Computed values

Q: What does LDA give for Hf2ZrSnO8 (I-42m)?
A: The me* is 0.90 m0.